Simulation summary

| Formula | Space group | Case | Theory | Remark | Result |
|---|---|---|---|---|---|
| a 2-atom Co cluster on α-cristobalite SiO2(101) with 4.9 single silanols per nm² | - | unreacted with the surface | PBEsol | the same calculation in r2SCAN+rVV10 missed its lab check; may include a change of the surface itself | relative energy of the upright or heaped isomer with respect to the flat-lying isomer -0.24 eV |
| Cu₂Al₃ | #164 | free-standing 1 nm thick (0001) film, 10 atomic planes, both surfaces ending in Al 0.95 Å above the adjacent Cu plane as cut, current in the [112̄0] direction at 300 K, from atomic-sphere projections | r²SCAN | - | layer-resolved ballistic conductance fraction (layer 1 from the top, Al plane) 9.6 %; layer-resolved ballistic conductance fraction (layer 2 from the top, Cu plane) 15.6 %; layer-resolved ballistic conductance fraction (layer 3 from the top, Al plane) 5.0 %; layer-resolved ballistic conductance fraction (layer 4 from the top, Cu plane) 14.6 %; layer-resolved ballistic conductance fraction (layer 5 from the top, Al plane) 5.2 % |
| Cu | #225 | Ni-C pair (Ni on Cu's site and interstitial C), 108-site supercell, pair separation 1.78 Å, 4 common host neighbors, C coordinated by 5 Cu | r²SCAN | - | local magnetic moment on Ni 0.00 μ_B; local magnetic moment on C 0.00 μ_B |
| amorphous gallium zinc oxide with an atomic Ga:Zn ratio of 1:1 | - | 13 O atoms (those within 4 Å of the defect) at an O vacancy (charge +2; the missing O was bonded to 1 Ga and 2 Zn; nearest metals Zn at 2.5 Å, Zn at 2.5 Å, Ga at 2.8 Å, Ga at 3.1 Å and Ga at 3.4 Å) | r²SCAN | not checked against measurements; a learned potential made the glass; includes a lasting rearrangement of the glass; without the cell's charged background, about 0.2 eV higher per unit of positive charge | average initial-state O 1s core-level binding energy shift relative to the same atoms in the defect-free structure -0.05 eV |
| Ir substituted for one Si atom 5.4 Å below the Si-terminated C49-TiSi₂(021) surface | - | a < c < b axis convention | rev-vdW-DF2 | the real surface would probably be partly covered by its own adatoms | Ir height above the topmost atoms of the clean surface -5.54 angstrom; distance of Ir from the ideal lattice position 0.36 angstrom; closest iridium–silicon contact distance 2.44 angstrom; closest iridium–titanium contact distance 2.63 angstrom; q_Bader(Ir) -1.47 e; Δr_max (host atoms) 0.24 angstrom |
| a bilayer of α-In2Se3-type Al2Te3 (fourfold side up) on α-In2Se3-type Al2Te3 (fourfold side down) midway between AbBcA BaCcB and AbBcA CbAaC stacking | - | sites lettered from the bottom, anions in capitals | LDA | not checked against measurements | energy measured from that of the AbBcA BaCcB stacking sequence 22.61 meV per unit cell; distance from the top atomic plane of the lower layer to the bottom atomic plane of the upper layer 3.405 angstrom |
| gaseous Yb(C11H21Si2)3 (C11H21Si2 has SMILES C[Si](C)(C)c1cc[c-]([Si](C)(C)C)c1) | - | from the crystal with space group P21/c, Z = 4 per primitive cell | rev-vdW-DF2 | - | dipole moment 0.04 D; average Yb–C bond length 2.663 angstrom |
| amorphous oxide with a metal composition of In:Ga:Zn = 5:1:6 | - | Zn atom (bonded to 4 O; 3.59 Å from the defect) at an O vacancy (charge 0; the missing O was bonded to 2 In and 2 Zn; nearest metals In at 1.7 Å, Zn at 1.7 Å, In at 2.4 Å, Zn at 2.7 Å and Zn at 3.1 Å) | LAK on r2SCAN geometries | such values missed their lab check; a learned potential made the glass | zinc-67 quadrupolar coupling C_Q 17.7 MHz |